formula; case; method; remark; dissociation energy at 0 K [eV]
the gas-phase dissociation MoO2(NH2)(iPr-amd)⁺ → MoO2(iPr-amd)⁺ + NH2; iPr-amd: N,N'-diisopropylacetamidinato; ωB97M-V//ωB97X-D3(BJ); not checked against measurements; 2.19
the gas-phase dissociation Te(NEt2)(OH)⁺ → Te(OH)⁺ + NEt2; -; ωB97M-V//ωB97X-D3(BJ); "not checked against measurements; the ion is at best metastable"; 3.18
the gas-phase dissociation Nb(iPr)Cl4⁺ → NbCl4⁺ + iPr; -; ωB97M-V//ωB97X-D3(BJ); not checked against measurements; 0.81
dissociation of PH2(NiPr2)⁺ into PH2⁺ and NiPr2 in the gas phase; -; ωB97M-V//ωB97X-D3(BJ); "not checked against measurements; the ion is at best metastable"; 4.99
gas-phase dissociation TiEt4⁺ (rearranged) → TiEt3⁺ (rearranged) + C2H5; -; ωB97M-V//ωB97X-D3(BJ); not checked against measurements; 0.51
gas-phase dissociation FeCpMe(CO)2⁻ → FeCp(CO)2 + CH3⁻; -; ωB97M-V//ωB97X-D3(BJ); "not checked against measurements; the double hybrid and the other functionals disagree"; 1.99
gas-phase dissociation Sn(hmds)(OH)⁻ → Sn(hmds)⁻ + OH; hmds: bis(trimethylsilyl)amido; ωB97M-V//ωB97X-D3(BJ); not checked against measurements; 3.82
gas-phase dissociation NbF5(SMe2)⁺ (in loosely held pieces) → NbF4(SMe2) + F⁺; -; ωB97M-V//ωB97X-D3(BJ); not checked against measurements; 13.60
gas-phase dissociation Hf(CF3)(NMe2)3⁺ (rearranged) → Hf(NMe2)3⁺ + CF3; -; ωB97M-V//ωB97X-D3(BJ); not checked against measurements; 3.07
gas-phase dissociation CoCp(CO)(CNMe)⁻ → Co(CO)(CNMe) + Cp⁻; CNMe: methyl isocyanide; ωB97M-V//ωB97X-D3(BJ); "not checked against measurements; the double hybrid and the other functionals disagree; spin-contaminated"; 1.57
gas-phase dissociation BBr3(NHMe2)⁺ → BBr3⁺ + HNMe2; -; ωB97M-V//ωB97X-D3(BJ); not checked against measurements; 2.91
gas-phase dissociation NbF5(thf)⁺ (in loosely held pieces) → NbF5 + THF⁺; thf: tetrahydrofuran; ωB97M-V//ωB97X-D3(BJ); not checked against measurements; 0.33
gas-phase dissociation MgPhCl⁻ → MgCl⁻ + Ph; -; ωB97M-V//ωB97X-D3(BJ); not checked against measurements; 2.23
gas-phase dissociation Zr(OMe)4(NCMe)⁻ (rearranged) → Zr(OMe)3(NCMe)⁻ + OCH3; NCMe: acetonitrile; ωB97M-V//ωB97X-D3(BJ); "not checked against measurements; the ion may have a lower form"; 2.85
gas-phase dissociation Mo(C2Me2)(CO)5⁺ → Mo(CO)5⁺ + MeC≡CMe; C2Me2: 2-butyne; ωB97M-V//ωB97X-D3(BJ); "not checked against measurements; far from the other functionals"; 2.01
the gas-phase dissociation W(C2Me2)(CO)5⁺ → W(C2Me2)(CO)4⁺ + CO; C2Me2: 2-butyne; ωB97M-V//ωB97X-D3(BJ); "not checked against measurements; far from the other functionals"; 0.97
the gas-phase dissociation GaMe3(thf)⁻ (in loosely held pieces) → GaMe2(thf)⁻ (as loosely held pieces) + CH3; thf: tetrahydrofuran; ωB97M-V//ωB97X-D3(BJ); "not checked against measurements; the ion is at best metastable; a dipole-bound anion wouldn't show in this basis"; 2.04
gas-phase dissociation MoO2(NH2)(iPr-amd)⁻ → MoO2(iPr-amd)⁻ + NH2; iPr-amd: N,N'-diisopropylacetamidinato; ωB97M-V//ωB97X-D3(BJ); not checked against measurements; 2.59
unimolecular decomposition [ZnCl(NiPr2)]⁺ → ZnCl + [NiPr2]⁺ (rearranged) in the gas phase; -; ωB97M-V//ωB97X-D3(BJ); not checked against measurements; 0.09
cleavage of free MoF5(NiPr2)⁺ into MoF4(NiPr2) and F with the charge retained on the F fragment; -; ωB97M-V//ωB97X-D3(BJ); "not checked against measurements; the ion is at best metastable"; 11.54
gas-phase dissociation CrCp(OH)⁺ → Cr(OH)⁺ + Cp; -; ωB97M-V//ωB97X-D3(BJ); not checked against measurements; 4.24
gas-phase dissociation Nb(iPr)F4⁻ → Nb(iPr)F3 + F⁻; -; ωB97M-V//ωB97X-D3(BJ); not checked against measurements; 3.67
gas-phase dissociation NbCl5(py)⁺ → NbCl5⁺ + pyridine; py: pyridine; ωB97M-V//ωB97X-D3(BJ); not checked against measurements; 1.95
gas-phase dissociation SiMe3(NiPr2)⁺ → SiMe3 + NiPr2⁺ (rearranged); -; ωB97M-V//ωB97X-D3(BJ); not checked against measurements; 1.37
gas-phase dissociation Ru(CO)(tBu-dad)⁺ (rearranged) → Ru(CO) + tBu-dad⁺; tBu-dad: 1,4-di-tert-butyl-1,4-diazabutadiene; ωB97M-V//ωB97X-D3(BJ); not checked against measurements; 5.07
gas-phase dissociation NbHEt4⁻ → NbEt4⁻ (rearranged) + H; -; ωB97M-V//ωB97X-D3(BJ); not checked against measurements; 2.53
gas-phase dissociation ScCl2(NMe2)⁻ → ScCl(NMe2)⁻ + Cl; -; ωB97M-V//ωB97X-D3(BJ); not checked against measurements; 5.59
gas-phase dissociation W(NtBu)(NMe2)2⁺ → W(NtBu)(NMe2) + NMe2⁺ (rearranged); -; ωB97M-V//ωB97X-D3(BJ); "not checked against measurements; a ground state's spin is unsure"; 4.11
gas-phase dissociation LaPhCl2⁻ (rearranged) → LaPhCl + Cl⁻; -; ωB97M-V//ωB97X-D3(BJ); not checked against measurements; 2.90
the gas-phase dissociation TeCl(NEt2)⁺ → TeCl⁺ + NEt2; -; ωB97M-V//ωB97X-D3(BJ); "not checked against measurements; the ion is at best metastable"; 3.13
gas-phase dissociation SeMePh⁻ (in loosely held pieces) → SePh + CH3⁻; -; ωB97M-V//ωB97X-D3(BJ); "not checked against measurements; the ion is at best metastable"; 2.20
gas-phase dissociation LaPhCl2⁻ (rearranged) → LaCl2⁻ + Ph; -; ωB97M-V//ωB97X-D3(BJ); not checked against measurements; 3.27